Relaxed structures from a DFT study of these cases:
- a Si dangling bond (backed by three O) with added SH near the interface of SiO2 on Si(110)
- a Si dangling bond (backed by three O) near the interface of SiO2 on Si(110)

They can include metastable forms and reference structures, such as a clean host or a free molecule. Learned potentials proposed many of the starting structures, and made any amorphous part.

A periodic cell (H6O73SSi152), relaxed in r2SCAN:
232
Lattice="10.8886 0 0 0 11.5491 0 -0.1241 0.8352 31.0585" pbc="T T T"
Si 1.538 0.32 0.637
Si 1.514 4.085 0.554
Si 7.963 6.101 0.636
Si 1.456 7.894 0.644
Si 7.944 2.157 0.665
Si 2.856 6.021 0.731
Si 2.745 9.864 0.709
Si 2.92 2.212 0.801
Si 6.675 8.041 0.845
Si 8.068 9.933 0.793
Si 6.631 0.217 0.851
Si 6.694 4.137 0.855
Si 0.021 4.112 2.442
Si 9.523 6.045 2.445
Si 0.02 0.289 2.495
Si 9.511 2.191 2.461
Si 0.005 7.958 2.528
Si 9.541 9.902 2.611
Si 4.074 6.044 2.731
Si 3.999 9.884 2.703
Si 5.351 0.249 2.779
Si 4.074 2.216 2.809
Si 5.417 4.13 2.789
Si 5.388 7.998 2.777
Si 1.299 0.279 4.508
Si 8.188 2.192 4.465
Si 1.29 4.127 4.476
Si 8.197 6.045 4.457
Si 1.299 7.964 4.522
Si 6.824 0.266 4.586
Si 2.64 2.206 4.623
Si 6.847 4.124 4.604
Si 2.654 6.044 4.578
Si 6.835 7.97 4.599
Si 2.639 9.895 4.585
Si 8.189 9.896 4.555
Si 9.504 2.193 6.427
Si 10.852 4.125 6.426
Si 9.502 6.05 6.428
Si 5.426 0.273 6.483
Si 10.86 0.273 6.457
Si 4.061 2.201 6.496
Si 5.436 4.122 6.491
Si 4.062 6.042 6.471
Si 5.429 7.968 6.492
Si 10.86 7.968 6.466
Si 4.058 9.895 6.473
Si 9.512 9.896 6.49
Si 1.349 0.271 8.378
Si 6.775 0.271 8.405
Si 2.704 2.199 8.409
Si 8.137 2.196 8.355
Si 1.34 4.122 8.354
Si 6.78 4.121 8.412
Si 2.708 6.044 8.392
Si 8.134 6.05 8.357
Si 1.349 7.968 8.385
Si 6.773 7.971 8.421
Si 2.709 9.894 8.406
Si 8.135 9.895 8.399
Si 4.057 2.196 10.332
Si 9.506 2.193 10.273
Si -0.027 4.124 10.274
Si 5.419 4.121 10.332
Si 4.062 6.047 10.317
Si 9.503 6.051 10.275
Si -0.015 7.97 10.312
Si 4.058 9.893 10.342
Si 9.511 9.892 10.308
Si -0.02 11.817 10.301
Si 5.416 11.818 10.326
Si 5.421 7.973 10.35
Si 2.679 2.195 12.236
Si 8.142 2.19 12.194
Si 1.33 4.129 12.202
Si 6.79 4.122 12.242
Si 2.698 6.05 12.228
Si 8.146 6.051 12.203
Si 8.16 9.893 12.234
Si 1.33 11.812 12.238
Si 6.789 11.807 12.232
Si 1.335 7.973 12.255
Si 6.787 7.981 12.275
Si 2.697 9.895 12.271
Si 4.07 2.178 14.129
Si 9.519 2.187 14.093
Si -0.029 4.119 14.121
Si 4.086 6.065 14.13
Si 9.498 6.056 14.121
Si 5.418 11.816 14.146
Si 5.412 4.108 14.156
Si -0.021 7.972 14.19
Si 5.418 7.992 14.209
Si 4.037 9.899 14.222
Si 9.5 9.888 14.17
Si -0.021 11.812 14.17
Si 1.459 4.1 15.947
Si 8.204 2.192 16.018
Si 8.066 6.049 15.984
Si 2.716 6.06 16.02
Si 2.773 2.161 16.071
Si 6.779 4.09 16.067
Si 8.08 9.904 16.053
Si 1.327 11.844 16.113
Si 6.778 11.848 16.058
Si 1.302 7.962 16.154
Si 6.705 7.988 16.193
Si 2.669 9.893 16.177
Si 0.163 4.184 17.837
Si 9.496 5.934 17.799
Si 9.63 2.316 17.912
Si 4.117 2.18 18.021
Si 5.45 4.111 18.029
Si 4.024 5.988 17.96
Si 10.68 7.954 18
Si 9.424 9.958 17.952
Si 5.45 11.792 18.003
Si -0.042 11.815 18.052
Si 5.279 7.939 18.157
Si 3.981 9.972 18.167
O 8.564 2.749 19.098
O 8.587 5.51 19.118
H 3.206 2.18 19.205
O 0.988 4.329 19.272
O 3.057 5.978 19.291
O 8.54 10.085 19.344
O 6.425 11.695 19.327
O 6.367 4.138 19.412
O 0.853 11.604 19.424
O 6.074 7.664 19.594
O 3.12 10.278 19.556
Si 7.959 4.129 19.699
Si 1.883 5.33 20.184
Si 7.44 10.844 20.249
Si 0.261 7.909 20.288
Si 1.758 10.645 20.373
O 1.001 6.543 20.787
O 1.047 9.248 20.76
H 9.819 7.939 20.922
Si 6.109 8.183 21.12
O 6.682 9.695 21.1
O 8.351 4.087 21.242
O 8.099 11.903 21.276
O 2.51 4.499 21.402
O 4.633 8.247 21.803
O 1.946 11.417 21.772
O 6.975 7.183 22.079
O 3.094 2.078 22.3
O 4.961 3.95 22.294
Si 3.364 3.664 22.457
Si 8.769 4.579 22.702
Si 7.726 0.827 22.78
O 6.607 1.988 22.802
O 9.205 6.144 22.776
Si 2.11 0.968 22.945
O 10.011 3.718 23.243
Si 6.094 3.42 23.342
Si 8.103 7.232 23.261
Si 4.462 8.343 23.412
O 8.45 8.816 23.433
O 9.062 1.283 23.534
O 0.741 1.673 23.45
O 7.393 4.363 23.547
O 7.096 11.112 23.53
O 3.246 9.304 23.824
Si 10.239 2.285 23.97
O 2.912 4.027 23.98
O 4.09 6.862 23.98
O 5.849 8.9 24.056
Si 7.274 9.672 24.187
O 2.773 11.824 24.255
H 0.529 9.268 24.614
O 5.337 3.397 24.782
O 7.8 6.805 24.815
O 0.913 10.117 24.836
Si 2.518 10.335 24.842
Si 3.856 3.809 25.284
Si 3.513 6.679 25.487
O 1.912 6.958 25.545
O 10.134 2.533 25.576
O 7.646 9.867 25.75
S 6.101 0.887 25.874
O 10.23 7.17 25.927
O 9.055 4.875 26.134
O 3.873 5.219 26.07
Si 8.766 6.465 26.074
O 3.279 2.666 26.252
O 3.121 10.154 26.348
O 4.263 7.771 26.379
Si 9.485 3.439 26.75
Si 0.769 7.066 26.684
Si 6.765 10.707 26.83
H 5.692 1.452 27.019
Si 4.101 9.162 27.169
O 5.549 9.803 27.334
O 8.067 7.04 27.412
O 8.177 2.795 27.462
O 1.423 1.327 27.573
O 1.026 8.367 27.597
Si 2.687 2.315 27.701
O 0.883 5.823 27.689
O 10.528 3.61 27.979
O 7.573 11.006 28.189
O 2.225 3.681 28.445
O 9.938 12.08 28.382
O 9.729 9.474 28.497
O 3.79 1.538 28.605
Si 0.835 4.498 28.591
O 3.717 8.736 28.692
Si 7.508 3.356 28.822
O 7.453 4.953 28.763
Si 7.401 6.551 28.794
Si 0.408 9.207 28.818
Si 0.615 12.147 28.76
O 5.971 2.867 28.903
O 5.867 7.066 28.891
O 1.175 10.633 28.917
Si 8.993 10.865 28.886
Si 4.819 2.093 29.721
Si 4.722 7.912 29.673
O 8.348 2.898 30.141
O 0.597 4.864 30.149
O 8.282 7.037 30.081
O 0.761 1.359 30.183
O 0.539 8.495 30.263
O 3.793 6.892 30.519
O 8.866 10.912 30.493
O 5.517 0.911 30.572
O 5.486 8.961 30.639
H 3.568 10.717 30.629
O 3.999 3.063 30.716
H 5.613 5.004 30.782

A periodic cell (H6O73SSi152, charge +1, net moment 1 μB), relaxed in r2SCAN:
232
Lattice="10.8886 0 0 0 11.5491 0 -0.1241 0.8352 31.0585" pbc="T T T"
Si 1.522 4.079 0.544
Si 1.534 0.313 0.629
Si 7.966 6.101 0.636
Si 1.468 7.888 0.637
Si 7.949 2.155 0.656
Si 2.87 6.014 0.722
Si 2.751 9.86 0.703
Si 6.634 0.213 0.827
Si 2.926 2.199 0.792
Si 6.695 4.138 0.848
Si 8.079 9.927 0.789
Si 6.677 8.043 0.851
Si 0.029 4.107 2.434
Si 9.527 6.044 2.443
Si 0.024 0.285 2.492
Si 9.513 2.192 2.455
Si 0.011 7.955 2.519
Si 9.543 9.903 2.613
Si 4.08 6.041 2.727
Si 3.999 9.885 2.699
Si 5.36 0.242 2.763
Si 4.075 2.212 2.804
Si 5.424 4.121 2.784
Si 5.391 7.994 2.781
Si 1.3 0.281 4.504
Si 8.192 2.186 4.458
Si 1.292 4.127 4.469
Si 8.202 6.041 4.453
Si 1.3 7.965 4.515
Si 6.823 0.267 4.578
Si 2.647 2.2 4.62
Si 6.848 4.125 4.604
Si 2.659 6.038 4.572
Si 6.835 7.971 4.602
Si 2.643 9.89 4.584
Si 8.193 9.892 4.554
Si 9.503 2.196 6.423
Si 10.857 4.119 6.421
Si 9.502 6.052 6.425
Si -0.025 0.268 6.455
Si 5.43 0.268 6.479
Si 4.061 2.203 6.496
Si 5.44 4.118 6.49
Si 4.06 6.044 6.47
Si -0.025 7.963 6.462
Si 5.432 7.964 6.494
Si 4.057 9.897 6.474
Si 9.511 9.898 6.49
Si 1.345 0.275 8.38
Si 6.774 0.273 8.403
Si 2.707 2.195 8.41
Si 8.141 2.19 8.354
Si 1.337 4.125 8.352
Si 6.778 4.124 8.413
Si 2.709 6.04 8.391
Si 8.139 6.045 8.356
Si 1.345 7.972 8.387
Si 6.772 7.974 8.424
Si 2.711 9.89 8.408
Si 8.139 9.89 8.401
Si 4.054 2.2 10.335
Si 9.502 2.197 10.276
Si -0.026 4.121 10.276
Si 5.421 4.118 10.334
Si 4.058 6.051 10.319
Si 9.5 6.055 10.279
Si -0.015 7.967 10.316
Si 4.054 9.897 10.347
Si 9.507 9.896 10.314
Si -0.019 11.814 10.306
Si 5.418 11.815 10.327
Si 5.422 7.969 10.354
Si 2.68 2.191 12.242
Si 8.141 2.188 12.199
Si 1.327 4.132 12.205
Si 6.785 4.126 12.247
Si 2.697 6.048 12.232
Si 8.145 6.05 12.206
Si 8.158 9.891 12.241
Si 1.326 11.816 12.245
Si 6.784 11.812 12.238
Si 1.33 7.976 12.26
Si 6.783 7.985 12.283
Si 2.697 9.893 12.278
Si 4.065 2.182 14.136
Si 9.514 2.19 14.1
Si -0.031 4.118 14.123
Si 4.081 6.068 14.135
Si 9.493 6.06 14.126
Si 5.409 4.107 14.161
Si -0.024 7.971 14.197
Si 5.416 7.991 14.217
Si 4.031 9.902 14.232
Si 9.495 9.892 14.178
Si -0.024 11.812 14.177
Si 5.415 11.815 14.153
Si 1.454 4.103 15.949
Si 8.198 2.192 16.025
Si 8.059 6.049 15.985
Si 2.712 6.06 16.024
Si 2.769 2.161 16.08
Si 6.771 4.092 16.073
Si 8.075 9.903 16.059
Si 1.322 11.847 16.119
Si 6.772 11.85 16.065
Si 1.297 7.965 16.163
Si 6.699 7.991 16.202
Si 2.667 9.894 16.186
Si 0.154 4.186 17.838
Si 9.488 5.939 17.801
Si 9.622 2.319 17.92
Si 4.111 2.18 18.03
Si 5.443 4.112 18.038
Si 4.015 5.99 17.967
Si 10.675 7.954 18.005
Si 9.42 9.96 17.958
Si 5.449 11.793 18.013
Si -0.047 11.818 18.059
Si 5.274 7.938 18.168
Si 3.979 9.972 18.179
O 8.557 2.754 19.102
O 8.578 5.513 19.116
H 3.196 2.176 19.211
O 0.978 4.333 19.269
O 3.042 5.983 19.29
O 8.537 10.084 19.346
O 6.432 11.702 19.327
O 6.361 4.142 19.415
O 0.852 11.607 19.423
O 6.068 7.657 19.6
O 3.113 10.276 19.56
Si 7.953 4.135 19.707
Si 1.871 5.333 20.187
Si 0.249 7.911 20.299
Si 7.44 10.846 20.256
Si 1.751 10.647 20.379
O 0.989 6.544 20.79
O 1.035 9.251 20.76
H 9.804 7.941 20.925
Si 6.104 8.182 21.127
O 6.673 9.695 21.092
O 8.345 4.099 21.246
O 8.105 11.899 21.281
O 2.497 4.494 21.396
O 4.629 8.248 21.808
O 1.939 11.421 21.774
O 6.971 7.187 22.086
O 3.088 2.08 22.31
O 4.95 3.955 22.279
Si 3.355 3.668 22.456
Si 8.757 4.581 22.713
Si 7.715 0.823 22.785
O 6.604 1.992 22.781
O 9.197 6.146 22.789
Si 2.102 0.97 22.949
O 9.993 3.707 23.248
Si 6.081 3.418 23.325
Si 8.097 7.239 23.271
Si 4.456 8.337 23.418
O 8.433 8.826 23.44
O 9.049 1.268 23.55
O 0.733 1.665 23.462
O 7.374 4.366 23.55
O 7.051 11.113 23.511
O 3.221 9.283 23.819
Si 10.226 2.276 23.976
O 2.901 4.04 23.975
O 4.101 6.853 23.985
O 5.832 8.91 24.074
Si 7.258 9.688 24.192
O 2.78 11.809 24.248
H 0.466 9.287 24.624
O 5.309 3.351 24.753
O 7.795 6.811 24.824
O 0.879 10.134 24.798
Si 2.484 10.318 24.823
Si 3.844 3.795 25.276
H 5.224 12.115 25.383
Si 3.512 6.656 25.485
O 1.907 6.918 25.53
O 10.125 2.53 25.581
O 7.649 9.906 25.746
O 10.233 7.178 25.924
O 9.056 4.881 26.142
O 3.89 5.201 26.068
Si 8.77 6.472 26.076
S 6.187 1.076 26.173
O 3.247 2.652 26.232
O 3.081 10.144 26.332
O 4.229 7.755 26.396
Si 0.774 7.056 26.674
Si 9.485 3.443 26.752
Si 6.77 10.734 26.841
Si 4.079 9.165 27.149
O 5.518 9.833 27.229
O 8.079 7.056 27.415
O 8.18 2.799 27.472
O 1.415 1.325 27.575
O 1.059 8.363 27.577
Si 2.685 2.309 27.694
O 0.873 5.827 27.698
O 10.529 3.605 27.981
O 7.58 10.935 28.216
O 2.228 3.68 28.439
O 9.936 12.049 28.381
O 9.757 9.439 28.501
O 3.778 1.538 28.608
Si 0.837 4.495 28.586
O 3.742 8.773 28.692
Si 7.51 3.371 28.827
O 7.483 4.969 28.775
Si 7.414 6.566 28.793
Si 0.44 9.19 28.805
Si 0.614 12.134 28.756
O 5.973 2.915 28.94
O 5.879 7.082 28.889
O 1.189 10.624 28.92
Si 9.01 10.821 28.891
Si 4.827 2.089 29.699
Si 4.732 7.926 29.664
O 8.362 2.905 30.141
O 0.602 4.855 30.149
O 8.285 7.059 30.089
O 0.747 1.344 30.184
O 0.579 8.47 30.249
O 5.532 0.902 30.547
O 3.796 6.905 30.505
O 8.892 10.875 30.502
O 5.491 8.964 30.648
H 3.581 10.724 30.631
O 4.01 3.042 30.725
H 5.607 5.005 30.782

A periodic cell (H6O73SSi152), relaxed in r2SCAN:
232
Lattice="10.8886 0 0 0 11.5491 0 -0.1241 0.8352 31.0585" pbc="T T T"
Si 1.538 0.313 0.637
Si 7.944 2.145 0.647
Si 1.51 4.08 0.558
Si 7.964 6.088 0.644
Si 1.466 7.891 0.639
Si 2.854 6.014 0.744
Si 2.751 9.861 0.712
Si 6.632 0.204 0.823
Si 2.92 2.207 0.796
Si 8.073 9.916 0.794
Si 6.696 4.125 0.853
Si 6.68 8.028 0.865
Si 0.022 4.104 2.446
Si 9.528 6.039 2.448
Si 0.023 0.285 2.497
Si 9.51 2.184 2.451
Si 0.005 7.956 2.52
Si 9.541 9.9 2.617
Si 4.077 6.033 2.738
Si 4.002 9.879 2.706
Si 5.359 0.241 2.763
Si 4.073 2.205 2.806
Si 5.419 4.117 2.788
Si 5.386 7.99 2.789
Si 1.3 0.274 4.511
Si 8.19 2.186 4.46
Si 1.292 4.119 4.479
Si 8.198 6.04 4.458
Si 1.3 7.96 4.516
Si 6.824 0.262 4.579
Si 2.643 2.199 4.624
Si 6.849 4.117 4.603
Si 2.654 6.038 4.58
Si 6.836 7.965 4.606
Si 2.64 9.891 4.586
Si 8.189 9.893 4.559
Si 9.504 2.189 6.425
Si 10.853 4.119 6.428
Si 9.504 6.046 6.428
Si 5.428 0.269 6.479
Si 10.861 0.269 6.459
Si 4.063 2.198 6.498
Si 5.438 4.118 6.491
Si 4.062 6.038 6.473
Si 5.43 7.964 6.496
Si 10.861 7.964 6.463
Si 4.059 9.891 6.475
Si 9.513 9.892 6.492
Si 1.35 0.269 8.38
Si 6.776 0.268 8.403
Si 2.706 2.197 8.411
Si 8.137 2.193 8.355
Si 1.341 4.119 8.355
Si 6.781 4.119 8.412
Si 2.708 6.042 8.393
Si 8.136 6.048 8.358
Si 1.35 7.966 8.384
Si 6.774 7.969 8.425
Si 2.71 9.892 8.408
Si 8.136 9.892 8.401
Si 4.058 2.196 10.333
Si 9.506 2.192 10.274
Si -0.027 4.123 10.276
Si 5.42 4.121 10.332
Si 4.062 6.046 10.319
Si 9.504 6.051 10.276
Si -0.014 7.969 10.311
Si 4.059 9.892 10.344
Si 9.512 9.891 10.309
Si -0.019 11.817 10.303
Si 5.417 11.818 10.325
Si 5.422 7.972 10.354
Si 2.68 2.196 12.237
Si 8.143 2.191 12.197
Si 1.33 4.129 12.204
Si 6.791 4.123 12.242
Si 2.698 6.051 12.23
Si 8.148 6.053 12.204
Si 8.161 9.894 12.235
Si 1.33 11.813 12.241
Si 6.79 11.807 12.232
Si 1.335 7.974 12.255
Si 6.788 7.982 12.279
Si 2.698 9.896 12.274
Si 4.071 2.181 14.129
Si 9.518 2.189 14.099
Si -0.029 4.121 14.123
Si 4.087 6.067 14.13
Si 9.499 6.059 14.124
Si 5.418 11.818 14.146
Si 5.413 4.111 14.154
Si -0.02 7.975 14.191
Si 5.419 7.995 14.214
Si 4.037 9.902 14.226
Si 9.5 9.89 14.171
Si -0.021 11.815 14.173
Si 1.46 4.104 15.948
Si 8.201 2.195 16.025
Si 2.718 6.064 16.02
Si 8.065 6.053 15.985
Si 2.774 2.164 16.072
Si 6.779 4.094 16.065
Si 8.079 9.907 16.053
Si 1.328 11.849 16.116
Si 6.775 11.85 16.06
Si 1.306 7.966 16.154
Si 6.704 7.992 16.201
Si 2.673 9.899 16.183
Si 0.162 4.188 17.836
Si 9.496 5.939 17.798
Si 9.628 2.323 17.92
Si 9.429 9.963 17.947
Si 4.117 2.185 18.021
Si 5.449 4.117 18.025
Si 4.023 5.994 17.961
Si 10.683 7.958 17.997
Si 5.452 11.798 18.009
Si -0.041 11.822 18.054
Si 5.277 7.945 18.168
Si 3.98 9.978 18.179
O 8.576 2.762 19.117
O 8.589 5.52 19.122
H 3.206 2.188 19.206
O 0.986 4.33 19.273
O 3.055 5.981 19.292
O 8.548 10.089 19.341
O 6.439 11.711 19.326
O 6.367 4.144 19.405
O 0.848 11.608 19.43
O 6.062 7.669 19.611
O 3.113 10.279 19.567
Si 7.957 4.143 19.703
Si 1.882 5.333 20.183
Si 7.453 10.855 20.244
Si 0.255 7.907 20.286
Si 1.748 10.645 20.379
O 0.999 6.545 20.787
O 1.031 9.25 20.771
H 9.811 7.931 20.919
Si 6.112 8.202 21.132
O 6.69 9.71 21.093
O 8.32 4.116 21.253
O 8.125 11.91 21.27
O 2.51 4.502 21.401
O 4.646 8.279 21.832
O 1.92 11.409 21.789
O 6.98 7.207 22.092
O 3.082 2.076 22.291
O 4.959 3.946 22.294
Si 3.361 3.662 22.453
Si 8.75 4.59 22.715
Si 7.73 0.824 22.772
O 6.616 1.988 22.787
O 9.194 6.152 22.802
Si 2.102 0.973 22.948
O 9.995 3.715 23.231
Si 6.088 3.408 23.34
Si 8.1 7.252 23.281
Si 4.477 8.358 23.443
O 0.727 1.668 23.456
O 8.455 8.835 23.456
O 7.087 11.112 23.504
O 9.05 1.277 23.563
O 7.381 4.356 23.57
O 3.266 9.329 23.848
Si 10.228 2.294 23.973
O 2.916 4.018 23.977
O 4.092 6.873 23.988
O 5.861 8.908 24.105
Si 7.28 9.701 24.21
H 0.477 9.668 24.26
O 2.756 11.824 24.258
O 5.328 3.326 24.776
O 7.778 6.82 24.827
Si 2.541 10.342 24.883
O 0.966 9.987 25.022
Si 3.856 3.78 25.283
Si 3.478 6.64 25.475
O 1.871 6.851 25.509
O 10.122 2.554 25.577
O 7.694 9.939 25.756
O 10.203 7.199 25.937
H 6.93 1.543 26.123
O 9.041 4.894 26.137
O 3.91 5.196 26.051
Si 8.749 6.488 26.085
S 5.799 0.821 26.157
O 3.228 2.666 26.249
O 4.147 7.741 26.411
O 3.179 10.208 26.377
Si 0.755 7.071 26.659
Si 9.475 3.463 26.752
Si 6.753 10.664 26.874
Si 4.089 9.137 27.189
O 5.593 9.656 27.284
O 8.153 2.796 27.432
O 8.042 7.059 27.419
O 1.383 1.348 27.575
O 1.087 8.363 27.569
Si 2.654 2.329 27.708
O 0.821 5.846 27.7
O 10.495 3.62 27.997
O 7.583 10.935 28.221
O 2.196 3.707 28.436
O 9.926 12.047 28.393
O 9.77 9.436 28.483
O 3.73 1.552 28.634
Si 0.804 4.52 28.597
O 7.47 4.952 28.748
O 3.726 8.763 28.726
Si 7.483 3.355 28.806
Si 7.391 6.55 28.8
Si 0.456 9.192 28.792
Si 0.605 12.139 28.762
O 5.943 2.901 28.896
O 5.853 7.049 28.905
O 1.195 10.633 28.897
Si 9.014 10.806 28.898
Si 4.808 2.096 29.702
Si 4.723 7.908 29.692
O 8.331 2.881 30.116
O 8.272 7.035 30.088
O 0.743 1.341 30.19
O 0.58 4.871 30.161
O 0.589 8.482 30.24
O 5.524 0.911 30.54
O 3.787 6.888 30.528
O 8.895 10.84 30.506
H 3.579 10.717 30.637
O 4.01 3.061 30.728
O 5.496 8.949 30.656
H 5.617 5.006 30.779

A periodic cell (H6O73SSi152), relaxed in r2SCAN:
232
Lattice="10.8886 0 0 0 11.5491 0 -0.1241 0.8352 31.0585" pbc="T T T"
Si 1.534 0.308 0.643
Si 1.524 4.076 0.556
Si 7.966 6.097 0.646
Si 7.947 2.154 0.667
Si 2.868 6.013 0.732
Si 1.469 7.884 0.65
Si 2.75 9.858 0.715
Si 6.637 0.209 0.836
Si 2.922 2.196 0.802
Si 8.076 9.922 0.801
Si 6.696 4.133 0.858
Si 6.68 8.037 0.861
Si 0.028 4.106 2.444
Si 0.021 0.284 2.502
Si 9.514 2.187 2.464
Si 9.528 6.039 2.451
Si 0.008 7.953 2.528
Si 9.544 9.897 2.621
Si 4.081 6.034 2.734
Si 4.003 9.879 2.709
Si 5.36 0.241 2.77
Si 4.077 2.206 2.81
Si 5.421 4.12 2.793
Si 5.388 7.992 2.787
Si 1.301 0.274 4.513
Si 8.191 2.186 4.469
Si 1.294 4.12 4.479
Si 8.2 6.039 4.461
Si 1.302 7.959 4.522
Si 6.827 0.261 4.584
Si 2.644 2.2 4.626
Si 6.85 4.117 4.608
Si 2.657 6.038 4.578
Si 6.837 7.964 4.606
Si 2.641 9.89 4.589
Si 8.191 9.891 4.562
Si 9.506 2.188 6.43
Si 10.855 4.119 6.428
Si 9.504 6.045 6.431
Si -0.027 0.268 6.461
Si 5.428 0.268 6.482
Si 4.063 2.196 6.5
Si 5.438 4.117 6.494
Si 4.063 6.037 6.473
Si -0.027 7.963 6.468
Si 5.43 7.963 6.496
Si 4.06 9.89 6.477
Si 9.514 9.89 6.495
Si 1.35 0.266 8.382
Si 6.776 0.266 8.406
Si 2.706 2.195 8.412
Si 8.137 2.191 8.358
Si 1.341 4.117 8.356
Si 6.781 4.117 8.415
Si 2.708 6.039 8.393
Si 8.136 6.045 8.36
Si 1.35 7.963 8.387
Si 6.774 7.967 8.425
Si 2.71 9.889 8.409
Si 8.136 9.89 8.403
Si 4.058 2.192 10.334
Si 9.506 2.188 10.275
Si -0.027 4.12 10.276
Si 5.419 4.117 10.334
Si 4.062 6.043 10.319
Si 9.504 6.047 10.278
Si -0.015 7.966 10.313
Si 4.058 9.889 10.345
Si 9.511 9.887 10.311
Si -0.02 11.813 10.304
Si 5.416 11.814 10.327
Si 5.421 7.968 10.353
Si 2.678 2.191 12.238
Si 8.141 2.186 12.197
Si 1.329 4.125 12.203
Si 6.789 4.118 12.244
Si 2.697 6.046 12.23
Si 8.146 6.047 12.205
Si 8.159 9.889 12.236
Si 1.329 11.808 12.241
Si 6.789 11.802 12.234
Si 1.334 7.969 12.256
Si 6.787 7.977 12.279
Si 2.696 9.891 12.273
Si 4.069 2.174 14.13
Si 9.517 2.182 14.096
Si -0.031 4.114 14.121
Si 4.084 6.061 14.131
Si 9.497 6.052 14.124
Si 5.416 11.812 14.146
Si 5.41 4.104 14.156
Si -0.022 7.968 14.192
Si 5.416 7.988 14.212
Si 4.035 9.895 14.225
Si 9.498 9.883 14.173
Si -0.023 11.808 14.172
Si 1.458 4.095 15.946
Si 8.2 2.187 16.021
Si 8.061 6.045 15.984
Si 2.714 6.055 16.021
Si 2.772 2.156 16.073
Si 6.776 4.085 16.066
Si 8.076 9.899 16.054
Si 1.326 11.84 16.114
Si 6.774 11.843 16.059
Si 1.301 7.958 16.156
Si 6.701 7.984 16.197
Si 2.669 9.889 16.18
Si 0.156 4.18 17.831
Si 9.491 5.93 17.797
Si 9.626 2.312 17.914
Si 4.115 2.174 18.022
Si 5.447 4.106 18.028
Si 4.02 5.981 17.961
Si 10.676 7.949 17.998
Si 9.422 9.954 17.952
Si 5.45 11.787 18.006
Si -0.045 11.812 18.051
Si 5.276 7.932 18.162
Si 3.98 9.967 18.173
O 8.569 2.747 19.108
O 8.587 5.506 19.12
H 3.204 2.177 19.207
O 0.978 4.325 19.268
O 3.053 5.968 19.294
O 8.541 10.08 19.346
O 6.428 11.694 19.329
O 6.366 4.133 19.409
O 0.849 11.601 19.423
O 6.067 7.649 19.601
O 3.117 10.274 19.56
Si 7.957 4.127 19.701
Si 1.873 5.325 20.18
Si 7.441 10.839 20.25
Si 0.254 7.904 20.287
Si 1.751 10.64 20.373
O 0.995 6.539 20.785
O 1.04 9.243 20.76
H 9.813 7.933 20.925
Si 6.106 8.176 21.123
O 6.678 9.687 21.094
O 8.334 4.093 21.248
O 8.101 11.892 21.282
O 2.49 4.486 21.399
O 4.632 8.243 21.811
O 1.935 11.414 21.773
O 6.97 7.181 22.09
O 3.082 2.073 22.317
O 4.944 3.948 22.281
Si 3.347 3.662 22.457
Si 8.75 4.574 22.711
Si 7.71 0.815 22.783
O 6.597 1.984 22.785
O 9.194 6.137 22.793
Si 2.094 0.96 22.949
O 9.985 3.699 23.248
Si 6.076 3.411 23.326
Si 8.096 7.233 23.273
Si 4.458 8.331 23.42
O 8.434 8.82 23.443
O 0.725 1.656 23.464
O 7.047 11.105 23.512
O 9.042 1.261 23.553
O 7.369 4.359 23.552
O 3.225 9.278 23.82
Si 10.218 2.27 23.98
O 2.895 4.036 23.978
O 4.099 6.847 23.987
O 5.834 8.901 24.079
Si 7.259 9.682 24.194
O 2.77 11.8 24.251
H 0.47 9.264 24.621
O 5.303 3.345 24.755
O 7.796 6.806 24.828
O 0.876 10.116 24.794
Si 2.481 10.307 24.825
Si 3.838 3.788 25.279
H 5.226 12.112 25.391
Si 3.509 6.652 25.489
O 1.905 6.917 25.533
O 10.119 2.525 25.584
O 7.654 9.904 25.746
O 10.233 7.172 25.929
O 9.055 4.876 26.145
O 3.886 5.195 26.069
Si 8.768 6.468 26.083
S 6.194 1.074 26.174
O 3.243 2.646 26.234
O 3.075 10.133 26.333
O 4.23 7.75 26.398
Si 0.773 7.052 26.681
Si 9.483 3.438 26.76
Si 6.775 10.731 26.843
Si 4.079 9.159 27.152
O 5.515 9.834 27.215
O 8.077 7.053 27.419
O 8.178 2.793 27.479
O 1.412 1.321 27.581
O 1.059 8.356 27.584
Si 2.683 2.304 27.701
O 0.873 5.818 27.697
O 10.53 3.601 27.985
O 7.582 10.925 28.217
O 2.228 3.678 28.438
O 9.935 12.043 28.388
O 9.758 9.434 28.501
O 3.781 1.534 28.608
Si 0.837 4.49 28.595
O 3.748 8.772 28.694
Si 7.506 3.367 28.835
O 7.478 4.964 28.764
Si 7.412 6.561 28.801
Si 0.441 9.185 28.815
Si 0.613 12.13 28.766
O 5.967 2.912 28.939
O 5.877 7.079 28.89
O 1.19 10.62 28.916
Si 9.01 10.814 28.901
Si 4.825 2.086 29.708
Si 4.733 7.923 29.675
O 8.358 2.904 30.146
O 8.285 7.047 30.093
O 0.749 1.34 30.191
O 0.604 4.854 30.154
O 0.578 8.47 30.257
O 3.792 6.904 30.508
O 8.89 10.863 30.507
O 5.535 0.901 30.55
O 5.497 8.962 30.649
H 3.574 10.716 30.637
O 4.001 3.038 30.724
H 5.613 5.006 30.787
